[DFT (r2SCAN)] γ-Ca2SiO4, electron self-trapping: self-trapping energy = 0.07 eV, level position below the CBM = 1.21 eV, lattice distortion energy = 1.14 eV
[r²SCAN with HSE06 band edges] sinoite (Si2ON2), Sn_Si center: emission FWHM at room temperature for hole capture in charge state -2 = 0.82 eV
[r²SCAN with HSE06 band edges] benitoite-type SnBaSi3O9, P_Si center: number of unpaired electrons in the +1 charge state = 0.00, number of unpaired electrons in the 0 charge state = 1, number of unpaired electrons in the -1 charge state = 0.00
[r²SCAN+rVV10 with HSE06 band edges] CuSrSb [P63/mmc], Li_Sr center, at the allowed chemical potentials that minimize its formation energy: formation energy ΔEf with the Fermi level at the center of the bandgap = 0.13 eV
[r²SCAN+rVV10 with HSE06 band edges] Al2Mg2Se5 [P-3m1], Vac_Al center: zero-phonon line for hole capture in charge state -3 = 1.07 eV, lattice relaxation energy for hole capture by the -3 charge state = 0.26 eV, average vibrational quantum for hole capture by a center of charge -3 = 28 meV, lower bound to the Huang-Rhys S factor for hole capture at a centre in charge state -3 = 9.3, classical barrier for nonradiative hole capture in charge state -3 = 0.64 eV, PL peak position for radiative hole capture by the -3 charge state = 0.82 eV
[r²SCAN+rVV10 with HSE06 band edges] rock-salt SrTe, La_Sr center, at the allowed chemical potentials that minimize its formation energy (remark: further charges may be stable): E_form at the VBM (q = +1) = -1.80 eV
[DFT (r2SCAN)] Cr5Ge3 [I4/mcm], Ir in dilute solid solution (remark: it replaces Ge): enthalpy of solution at saturation = -0.41 eV, solute misfit volume = -0.3 Å³ per solute atom
[r²SCAN+rVV10] CdCa2I6 [C2/m]: area-normalized exfoliation energy = 10.9 meV Å⁻², exfoliation energy E_exf = 61 meV/atom, depth of the monolayer valence band maximum below the vacuum level = 6.90 eV
[r²SCAN+U] NiSr4O6 (01-12) surface [R-3c], terminated by half a layer of Sr, with O beneath: surface energy = 1.33 J m⁻²
[hybrid DFT (HSE06)] Y2BaO4 (001) surface [Pnma], O-terminated, with O and Ba beneath, from the bulk band edges: electron affinity (EA) = 0.93 eV
[DFT (r2SCAN)] Zn2Ge2AsP3 (001) surface [C2], terminated by half a layer of As, with Zn beneath, from the bulk band edges: ionisation energy = 4.79 eV
[RPA+ on r²SCAN's orbitals] AlAs, interstitial vanadium diffusion, doubly positive, unpaired electrons: 3: barrier to long-range migration in 3D = 1.79 eV
[r²SCAN with HSE06 band edges] AgCd2GaS4 [I-42m], Yb on Cd's site: number of unpaired electrons in the +1 charge state = 1, number of unpaired electrons in the 0 charge state = 0.00
[r²SCAN with HSE06 band edges] Bi14O16(SeO4)5 [C2], N on O's site, site 4c at 0.19 0.76 0.95: E(+1/0) - E_VBM = 1.13 eV, E_CBM - E(+1/0) = 2.73 eV, E(0/-1) - E_VBM = 1.23 eV, E_CBM - E(0/-1) = 2.62 eV
[DFT (r2SCAN)] GaCu2BS4 (110) surface [I-4], S-terminated, with CuGa beneath, from the bulk band edges: ionisation energy = 5.39 eV
[r²SCAN+rVV10] RhTlO2 [P21/m]: area-normalized exfoliation energy = 28.9 meV Å⁻², exfoliation energy E_exf = 61 meV/atom, depth of the monolayer valence band maximum below the vacuum level = 3.58 eV
[DFT (r2SCAN)] CuTe2 [Pa-3], (100) surface, ending in Te over Cu: vacuum work function = 4.87 eV
[r²SCAN with HSE06 band edges] YCo3O6 [C2/m], O vacancy, site 8j at 0.23 0.33 0.69: PL FWHM (300 K, electron capture, initial charge +1) = 0.34 eV
[hybrid DFT (HSE06)] beta-Si3N4 [P63/m], B on Si's site next to C on Si's site (remark: shallow levels aren't counted): highest thermodynamically stable charge state = 1 e
[hybrid DFT (HSE06)] Al2O3 [C2/m], migration of the Si_Al–Vac_Al pair, θ-phase, doubly negative: migration barrier Em in the [0 1 0] direction = 3.54 eV, highest saddle-point energy for solute jumps = 3.54 eV
[r²SCAN+rVV10] GaInCuAgTe4 (101) surface [I-4], Ag-terminated, with Te beneath, from the bulk band edges: ionisation energy = 4.88 eV
[DFT (r2SCAN)] C15 Co2Nb (110) surface [Fd-3m], NbCo-terminated, with Co beneath: vacuum work function = 4.12 eV
[r²SCAN+U] layered double perovskite Co2LaBaO6: formation energy = -2.18 eV per atom
[r²SCAN+rVV10] AlS [P63/mmc]: calculated monolayer bandgap Eg = 2.38 eV, calculated monolayer direct band gap = 3.05 eV
[DFT (r2SCAN)] Ta2Zn4O9 (10-11) surface [P-3c1], terminated by O (out of 3 O), with Zn (out of Zn2Ta), O, 2 O, ZnTa (out of Zn2Ta), 2 O (out of 3 O) and Zn2Ta beneath: occupied surface-state level above the bulk VBM = 0.29 eV, direction-averaged surface stress (tensile positive) = 0.3 N/m
[DFT (r2SCAN)] Hf9Mo4Si [P63/mmc], (10-10) surface, ending in half a plane of Hf over 2 Hf and, on the other side, ending in half a plane of Hf over 2 Hf and Si: average surface energy = 2.20 J m⁻², directionally averaged mean tensile surface stress f = 1.3 N/m
[r²SCAN+U] MnSe2O5 [C2/c]: magnetic moment per atom = 0.00 μB/atom
[r²SCAN with HSE06 band edges] Hf2CuLaN4 [Cmcm], vanadium at the Hf position: zero-phonon line for hole capture in charge state 0 = 0.59 eV, lattice relaxation energy for hole capture by the 0 charge state = 0.57 eV, average vibrational quantum for hole capture by a center of charge 0 = 45 meV, lower bound to the Huang-Rhys S factor for hole capture at a centre in charge state 0 = 12.8, classical barrier for nonradiative hole capture in charge state 0 = 0.00 eV
[DFT (r2SCAN)] perovskite HfCaS3 (100) surface, terminated by 2 S, with Ca beneath: surface energy = 0.73 J m⁻²
[DFT (r2SCAN)] Al3GaO6 (10-14) surface [R-3], terminated by 4 O, with GaAl3 beneath: occupied surface-state level above the bulk VBM = 0.63 eV, unoccupied surface-state position below the conduction band edge = 0.94 eV, direction-averaged surface stress (tensile positive) = 0.9 N/m
[DFT (r2SCAN)] TiRu4Al3 [I4/mmm], (101) surface, ending in half a plane of Ru over Ti: vacuum work function = 4.07 eV
[DFT (r2SCAN)] Hf3SiN (130) surface [Cmcm], Si-terminated, with Hf beneath: direction-averaged surface stress (tensile positive) = 2.2 N/m